DFT results

When a neutral Pb vacancy (site 1 of 3) in MgPb3O4 [P4mm] (32-atom cell) is calculated with SCAN, the calculated widest gap near the Fermi level is 2.000 eV and the calculated gap between filled and empty levels is 0.000 eV.
When the (010) facet of Ge₂N₂O [Cmc2₁] (5.8-Å-thick slab) is calculated with LDA, the ionization energy is 6.65 eV.
We ran MACE-MPA-0 (machine-learned potential) on the (112̄0) facet of FeCuSe₂ [P3m1] (3.9-Å-thick slab) and found that its surface energy is 0.30 J/m².
We ran r²SCAN+rVV10 on BN [P6̄m2] and found that its lattice constant a is 2.502 Å, its lattice constant c is 6.449 Å, its density is 2.357 g/cm³, its mean distance to the nearest neighbour is 1.445 Å and its mean spacing of the layers is 3.224 Å. Measurements on it find a = 2.504, c = 6.674 Å (α-BN, graphite type). Measurements on BN (hexagonal B12) find a density of 2.25 g/cm³ (X-ray density).
When Re₂Nb₂TaSc [Imm2] is calculated with RPBE (remark: doubtful: it includes the strain energy of another functional's geometry), the formation energy is -0.15 eV per atom.
We ran PET-MAD-S 1.6 (machine-learned potential) on AlB₂N₃ [P3m1] and found that its volume is 7.4 Å³ per atom.
We ran WC on the (110) facet of RuTiTe [F4̄3m] (4.3-Å-thick slab) (remark: doubtful: it includes the strain energy of another functional's geometry) and found that its surface energy is 1.43 J/m².
We ran PBE on neutral Cuᵢ in Hf₃S₄Se₂ [P3̄m1] (pure-element reservoirs, 36-atom supercell) (remark: doubtful: it includes the strain energy of another functional's geometry) and found that its formation energy is 0.59 eV.